Computed values

crystal, system, theory, remark, result
reaction iPr-amd* → CH3CH(CH2)NC(CH3)NCH(CH3)CH3* + H* on Al/Co-terminated CoAl(110), "iPr-amd: N,N'-diisopropylacetamidinate", RPBE//rev-vdW-DF2, the program warned about an electronic state, transition-state energy relative to the adsorbed reactant 0.43 eV
"Cr(CO)6 adsorbed on hydroxylated anatase TiO2(001), with 4.7 terminal OH per nm²", "coverage 0.78 per nm², intact", r²SCAN+rVV10, the real surface's reconstruction is left out, shortest H···O hydrogen-bond distance (surface O-H donor) 2.19 Å; largest adsorption-induced change in Cr-C bond length 0.011 Å
a Si dangling bond (backed by two Si and one O) near the interface of HfSiO4 on Si(001), "0.6 Å into the Si from interface 2, the lower (001) face of Si against HfSiO4, total charge 0, reaction: Si• + H2 → Si-H + H", HISS, "one path at one site in one model; the released atom ends up bonded, not free; the same calculation in HSE06 missed its lab check", "activation energy of the forward reaction 0.94 eV; Ea,rev 1.47 eV; reaction energy -0.53 eV"
hydrogenated amorphous silicon carbide (SiC:H) with 42% H (modelled as Si40C44H60), "reaction Si-Si + HF → Si-F + H-Si of one molecule with one Si-Si bond, at one 2.48 Å bond picked as typical, with the attacked Si bonded to 3 C and 1 Si, and the leaving Si to 3 C and 1 Si at angles of 99°, 107° and 110° to the bond, before the molecule comes", r²SCAN+rVV10, the glass is a bond-switching model, net Bader charge of the silicon atom under attack 1.85 e; Bader charge on the leaving Si atom 2.17 e
reduced-density amorphous InGaZnO4 (ρ = 5.24 g cm⁻³), "Ga atom (bonded to 4 O; 3.27 Å from the defect) at an O vacancy holding one H (charge -1; as H on metal; the missing O was bonded to 1 Ga and 2 Zn; nearest metals Zn at 1.3 Å, Zn at 1.6 Å, Ga at 1.7 Å, In at 3.1 Å and Zn at 3.5 Å)", DFT (r2SCAN), "such values missed their lab check; a learned potential made the glass; metals trap two of the electrons, and in HSE06 such forms are almost never as stable as charge +1", ⁷¹Ga quadrupolar coupling constant C_Q 16.6 MHz; quadrupole asymmetry parameter η 0.69
IrCp(CO)2 adsorbed on Ir(111), -, optB88-vdW//rev-vdW-DF2, the same calculation in rev-vdW-DF2 missed its lab check, "adsorbate binding energy (negative = attractive) -3.45 eV; E_f (vs. Ir(s), CH4(g), H2O(g), H2(g)) 6.67 eV"
"AlN(0001) with every outermost Al atom capped, 75% by NH2 and 25% by NH3", "reaction N-H* + MoO2Br2 → N-MoO2Br* + HBr, A = 1.00 nm², P = 10 Pa", transition-state theory on optB88-vdW//r²SCAN+rVV10, r2SCAN+rVV10 missed its lab check on sticking probabilities; the adsorbed by-product has given its proton to another atom; the polar slab has an unscreened field, "log kb (base 10, backward reaction, s⁻¹) at 250 °C 11.0"
Ni_3 supported on non-terminated Ge(100) with a p(2×2) buckled-dimer structure, "lowest-energy structure found, surface reactions included", rev-vdW-DF2, "the same calculation in r2SCAN+rVV10 missed its lab check; an atom lies within the surface; it reacts with the surface, and a lower structure may well be missing", Eb/n relative to isolated adatoms (positive = attractive) 0.30 eV; energy per metal atom referenced to the bulk phase of the metal 0.42 eV